DFT results

α-Al2O3, C–Zn defect pair (C_{O}–Zn_{Al}), charge -1, spin 1, about C1 symmetry, nucleus: Al with 5 O at 1.87 to 2.01 Å and 1 C at 1.91 Å, 1.91 Å from the atom with the most spin by PBEsol on HSE06 geometries (remark: the isotropic part lacks core polarization) → isotropic ²⁷Al hyperfine coupling a -23.5 MHz, axial ²⁷Al hyperfine coupling b (A∥ = a + 2b) 1.21 MHz
2H-AlN, C–C defect pair (C_{N}–C_{N}), charge +3, spin 1/2, about Cs symmetry, nucleus: Al with 3 N at 1.85 to 1.86 Å and 2 C at 2.05 to 2.30 Å, 2.05 Å from the atom with the most spin by r2SCAN on HSE06 geometries (remark: the isotropic part lacks core polarization) → isotropic ²⁷Al hyperfine coupling a 98.3 MHz, axial ²⁷Al hyperfine coupling b (A∥ = a + 2b) 9.01 MHz